DFT results

[DFT (LDA)] periodic (001) heterostructure of alternating SrTiO3 and SrHfO3 perovskite layers, 2 and 2 cation planes in turn, stress-free (remark: not checked against measurements): energy relative to 0.5 perovskite SrTiO3 + 0.5 perovskite SrHfO3 = 61.1 meV per formula unit